First-principles data

BF* + H* -> HF* + B* step on the Ir(100) slab
functional: RPBE//rev-vdW-DF2
barrier height from the separately adsorbed reactants: 1.95 eV

amorphous mixed oxide of indium, gallium and zinc in the atomic proportions 4:2:3, O atom (bonded to 3 In and 1 Zn; 3.60 Å from the defect) at an O vacancy (charge +2; the missing O was bonded to 2 In, 1 Ga and 1 Zn; nearest metals In at 2.1 Å, Zn at 2.3 Å, Ga at 2.5 Å, In at 2.7 Å and In at 3.4 Å)
functional: HSE06 on r²SCAN geometries
remark: such values missed their lab check; a learned potential made the glass
oxygen-17 quadrupolar coupling C_Q: -1.73 MHz

amorphous Ga-Zn oxide (Ga:Zn = 2:1), O atom (bonded to 2 Ga and 1 Zn; 2.53 Å from the defect) at interstitial H (charge +1; as a hydroxyl; nearest metals Ga at 2.3 Å, Ga at 2.4 Å, Ga at 2.6 Å, Zn at 2.6 Å and Zn at 3.0 Å)
functional: LAK on r²SCAN geometries
remark: such values missed their lab check; a learned potential made the glass
oxygen-17 quadrupolar coupling C_Q: 3.98 MHz

an extra Y atom in hydrogenated amorphous silicon carbide (SiC:H) with 42% H, mean over cells' lowest sites
functional: PBEsol on r²SCAN geometries
remark: not checked against measurements; the glass is a bond-switching model; a charge between them is left out, as it didn't stay on the guest; inside a band
charge-state transition level (3+/+) referenced to the VBM: -0.21 eV

hexagonal La2O3(0001) with no adsorbates, etch step COF2(g) → COF (on 1 La and 1 O) + F (on 3 La), with the surface's La-O formed (COF2 breaking its C-F bond), cell area 1.20 nm²
functional: r²SCAN+rVV10
remark: the adsorbed state is a chemically bound adduct; the path starts from an adduct
ZPE(adsorbed reactant state) − ZPE(separated reactants): 0.04 eV

Ta4N3 (space group I4/mmm), W migration by the interstitial mechanism, vacancy-ordered rock-salt structure
functional: RPBE on r²SCAN geometries
remark: not checked against measurements
barrier to migration parallel to the (001) plane: 2.24 eV
activation energy for migration in three dimensions: 2.46 eV
highest saddle-point energy along the W diffusion path relative to bulk W: 10.97 eV

clean alpha-Al2O3 (1-102), ordered monolayer of the sulfonic acid C10H5F17O3S (R-SO3H → RSO3* + H*, R = 1H,1H,2H,2H-perfluorodecyl, H* on a surface anion), 3.08 × 10¹⁴ molecules/cm², 3 per cell
functional: optB88-vdW on rev-vdW-DF2 geometries
remark: not checked against measurements
ΔE_rxn per molecule (vs uncoated surface + gas, negative if favourable): -4.53 eV

Mo(NH2)(PF3)3* → Mo(NH2)(PF3)2* + PF3* on the Mo/N-terminated β-Mo2N(001) surface
functional: optB88-vdW//rev-vdW-DF2
remark: this method puts whole depositions too far uphill
surface reaction energy ΔE, each adsorbate in its own cell: 0.27 eV